Computed values

Task: estimate the r2SCAN+rVV10 result for a free-standing (-101) film of 8 cation layers cut from monoclinic (P21/c) ZrO2 (with 3 NH3 taken up on each face per 35 Å² cell) (remark: not checked against measurements; some molecules are loosely bound and turn easily; sensitive to the arrangement of H).
Answer: mean Bader charge of O bound to 3 cations (at the face with the higher vacuum level) -1.32 e, mean bond length of OH bound to 1 cation (at the face with the higher vacuum level) 2.05 Å and mean Bader charge of OH bound to 1 cation (at the face with the higher vacuum level) -0.71 e